* (0001) face of ruthenium with 25% of its hcp hollows filled by oxygen in a 2×2 superstructure, surface Ru atom (bonded to O and 9 Ru, and to Br of the adsorbate; 1.1 Å below the adsorbate-free surface's top heavy atom; one of 5 alike) beside reacted Br2 (split into 2 × Br (on Ru)), adsorbed at an areal density of 0.99/nm²: r²SCAN on r²SCAN+rVV10 geometries (remark: other products may be lower) ground-state partial charge on Ru from Bader analysis 0.30 e, Ru Bader charge (core-hole state, incl. hole charge) -0.02 e, range of initial-state Ru 3d5/2 core-level shifts among like atoms (max − min) 0.08 eV